First-principles data

Calculations on antifluorite dipotassium selenide [Fm-3m, #225] ((001)-plane biaxial strain: +1.5%) with DFT (PBEsol) yield a lowest optical phonon at the zone centre (negative if imaginary) of 115.2 cm⁻¹, a mean electronic relative permittivity of 3.359, a long-wavelength refractive index (mean over directions) of 1.833 and a birefringence (extraordinary less ordinary index) of 0.000.

Calculations on ScY2AlO6 [Cm, #8] with MACE-MPA-0 (machine-learned potential) (remark: without LO-TO splitting) yield a highest zone-center phonon of 771 cm-1.

Calculations on Li2NbBiO6 [R3, #146] ((0001)-plane biaxial strain: +4.5%) with MACE-MPA-0 (machine-learned potential) yield an energy relative to the unstrained cell of 32.35 meV/atom and a mean in-plane stress, positive in tension of 8.684 GPa.

With rev-vdW-DF2, we obtain for Mo3VS7Se [P3m1, #156] ((0001)-plane biaxial strain: -1%) a density of states within about 0.4 eV of the Fermi level of 0.194 states/eV per atom, a spin polarisation near the Fermi level of -11.95 %, a largest spin moment on one atom of 0.636 μB, an energy relative to the unstrained cell of 3.030 meV/atom and a mean in-plane stress, positive in tension of -2.611 GPa.

With PET-OMAD-S (machine-learned potential), we obtain for Pb5S3Se2 [R-3m, #166] a volume of 27 Å³/atom.

With DFT (PBEsol), we obtain for Cr3WMo2N6 [Cm, #8] a shortest distance from Mo to its first shell of neighbours of 2.043 Å and a longest distance from Mo to its first shell of neighbours of 2.177 Å.

With DFT (PBEsol), we obtain for Ta3Nb2C5 [R-3m] (-1% biaxial strain in the (0001) plane) a volume of 11 Å³/atom.

Calculations on Sn3Se2Te [P-3m1, #164] ((0001) plane strained biaxially by +1.5%, remaining dimensions unchanged) with DFT (PBE) (remark: without LO-TO splitting) yield a highest zone-center phonon of 140 cm-1.